- 4H-SiC: GFN1-xTB (tight binding) ΔE relative to R3m 10.57 meV per atom